DFT results

1. amorphous HfO₂ with a crystalline MoWN₂ metal gate, with 2 O/nm² at the interface: r2SCAN (remark: a learned potential made the glass) work function of the parted electrode 4.854 eV, unrelaxed work of separation 3.463 J/m²
2. amorphous HfO₂ with a crystalline Au₃Ta metal gate, with 2 O/nm² at the interface: r2SCAN (remark: a learned potential made the glass) work function of the parted electrode 5.327 eV, unrelaxed work of separation 2.533 J/m²
3. amorphous HfO₂ with a crystalline Ir₃Ta metal gate, with 7 O/nm² at the interface: r2SCAN (remark: a learned potential made the glass) work function of the parted electrode 5.846 eV, unrelaxed work of separation 3.198 J/m²
4. amorphous HfO₂ with a crystalline TaZr metal gate, with 7 O/nm² at the interface: r2SCAN (remark: a learned potential made the glass) work function of the parted electrode 3.607 eV, unrelaxed work of separation 2.886 J/m²
5. amorphous ZrO₂ with a Sn₃Ti metal gate: r2SCAN (remark: a learned potential made the glass) work function of the parted electrode 4.029 eV, unrelaxed work of separation 0.867 J/m²
6. amorphous HfO₂ with a largely disordered MgV metal gate: r2SCAN (remark: a learned potential made the glass) work function of the parted electrode 3.513 eV, unrelaxed work of separation 2.627 J/m²
7. amorphous Al₂O₃ with a crystalline Rh metal gate: r2SCAN (remark: a learned potential made the glass) work function of the parted electrode 5.107 eV, unrelaxed work of separation 1.242 J/m²
8. amorphous Al₂O₃ with a crystalline Nb₃WC₄ metal gate, with 7 O/nm² at the interface: r2SCAN (remark: a learned potential made the glass) work function of the parted electrode 5.385 eV
9. Ta3Mo on amorphous Al2O3: r2SCAN (remark: a learned potential made the glass) work function of the parted electrode 3.914 eV, unrelaxed work of separation 2.739 J/m²
10. amorphous HfSiO₄ with a crystalline TaWN₂ metal gate: r2SCAN (remark: a learned potential made the glass) work function of the parted electrode 5.078 eV, unrelaxed work of separation 0.755 J/m²
11. amorphous HfO₂ with a largely disordered HfRu metal gate, with 7 O/nm² at the interface: r2SCAN (remark: a learned potential made the glass) work function of the parted electrode 4.497 eV
12. amorphous HfO₂ with a Mo₃Pb metal gate: r2SCAN (remark: a learned potential made the glass) work function of the parted electrode 4.197 eV, unrelaxed work of separation 0.557 J/m²
13. Sb3Cd on amorphous ZrO2: r2SCAN (remark: a learned potential made the glass) work function of the parted electrode 4.255 eV, unrelaxed work of separation 0.467 J/m²
14. amorphous ZrO₂ with a Ru₃Mo metal gate: r2SCAN (remark: a learned potential made the glass) work function of the parted electrode 4.357 eV, unrelaxed work of separation 2.471 J/m²
15. crystalline TaTiN2 on amorphous Al2O3: r2SCAN (remark: a learned potential made the glass) work function of the parted electrode 4.995 eV, unrelaxed work of separation 0.833 J/m²
16. amorphous Al₂O₃ with a Ti₃Pt metal gate: r2SCAN (remark: a learned potential made the glass) work function of the parted electrode 3.629 eV, unrelaxed work of separation 3.520 J/m²
17. amorphous HfO₂ with a crystalline MoTa metal gate, with 2 O/nm² at the interface: r2SCAN (remark: a learned potential made the glass) work function of the parted electrode 4.809 eV, unrelaxed work of separation 2.794 J/m²
18. amorphous HfO₂ with a crystalline MoAlC₂ metal gate: r2SCAN (remark: a learned potential made the glass) work function of the parted electrode 4.507 eV, unrelaxed work of separation 2.937 J/m²
19. amorphous HfO₂ with a crystalline NbZrN₂ metal gate: r2SCAN (remark: a learned potential made the glass) work function of the parted electrode 2.524 eV, unrelaxed work of separation 2.189 J/m²
20. crystalline Ti3YN4 on amorphous HfO2 with 7 O/nm² between them: r2SCAN (remark: a learned potential made the glass) work function of the parted electrode 4.916 eV
21. amorphous Al₂O₃ with a crystalline BeCr metal gate, with 2 O/nm² at the interface: r2SCAN (remark: a learned potential made the glass) work function of the parted electrode 4.728 eV, unrelaxed work of separation 2.284 J/m²
22. amorphous Al₂O₃ with a crystalline Rh₃Zr metal gate, with 2 O/nm² at the interface: r2SCAN (remark: a learned potential made the glass) work function of the parted electrode 4.331 eV, unrelaxed work of separation 2.742 J/m²
23. crystalline Cr3Be on amorphous ZrO2 with 2 O/nm² between them: r2SCAN (remark: a learned potential made the glass) work function of the parted electrode 4.968 eV, unrelaxed work of separation 3.295 J/m²
24. amorphous HfO₂ with a Cd metal gate: r2SCAN (remark: a learned potential made the glass) work function of the parted electrode 3.846 eV, unrelaxed work of separation 0.511 J/m²